Calculated properties

According to PBE, an Al_P[0] center (site 2 of 2) in Al4PAs3 (Cm, #8) (32-atom cell, from the pure elements) has a formation energy of 3.88 eV. At the PBEsol level, a Cu_Al[0] center (next to 3 Al, 3 Cu, 1 Ir and 4 Mo) in Mo3IrCuAl3 (P3m1, #156) (32-atom cell, from the pure elements) shows a formation energy of 0.83 eV. According to PET-OMAD-S (machine-learned potential), a neutral C vacancy in Zr2CS MAX phase (P63/mmc) (32-atom cell, from the pure elements) has a formation energy of 2.54 eV. At the SevenNet-l3i5 (machine-learned potential) level, a neutral P-on-B antisite (site 1 of 4) in B6N5P (R3) (48-atom cell, from the pure elements) shows a formation energy of 4.51 eV. At the r²SCAN level, a V_Al[0] center (next to 7 Al and 5 Cu) in Cu3Al4 (C2/m, #12) (35-atom cell, Al-rich) (remark: doubtful: it includes the strain energy of another functional's geometry) shows a formation energy of 0.75 eV. According to LDA, an Al_As[0] center (next to 3 Al and 1 In) in In2Al3P2As3 (Cm, #8) (30-atom cell, from the pure elements) has a formation energy of 3.29 eV. At the PBE level, a neutral O interstitial in Ge3Si3N8 (C2) (28-atom cell, from the pure elements) (remark: doubtful) shows a formation energy of 1.30 eV. According to PBE, an O_i[0] center in CsFeS2 (Imm2, #44) (32-atom cell, from the pure elements) has a formation energy of -0.92 eV. At the MACE-MPA-0 (machine-learned potential) level, a neutral Sc vacancy in Cu2GaScO4 (P-3m1) (32-atom cell, from the pure elements) shows a formation energy of 9.61 eV. At the rev-vdW-DF2 level, a V_Cr[0] center in 2H-CrSe2 (under +1% of biaxial strain in the (0001) plane, 24-atom cell, Se-rich) shows a formation energy of 2.16 eV. At the PBEsol level, a V_Ti[0] center in WTiC2 (P-6m2, #187) (32-atom cell, from the pure elements) (remark: doubtful) shows a formation energy of 5.40 eV. According to r2SCAN+rVV10, a Pb_Si[0] center (next to 3 Ge and 1 Pb) in SnPb2Si3Ge6 (P31m, #157) (36-atom cell, from the pure elements) (remark: doubtful: it includes the strain energy of another functional's geometry) has a formation energy of 0.01 eV. At the MACE-MPA-0 (machine-learned potential) level, a P_N[0] center in B2NP (P3m1, #156) (36-atom cell, from the pure elements) shows a formation energy of 1.08 eV. At the PBE level, a Sn_i[0] center in Pb2TiSnO6 (I4mm, #107) (30-atom cell, from the pure elements) (remark: doubtful: it includes the strain energy of another functional's geometry) shows a formation energy of 8.46 eV. According to PET-OMAD-S+D3(BJ) (machine-learned potential), an As_In[0] center (next to 1 As and 3 P) in In3Ga2P3As2 (Cm, #8) (30-atom cell, from the pure elements) has a formation energy of 1.66 eV. At the PET-OMat-S (machine-learned potential) level, a V_Sn[0] center in tetragonal SnO (32-atom cell, Sn-rich) (remark: doubtful: it includes the strain energy of another functional's geometry) shows a formation energy of 2.24 eV.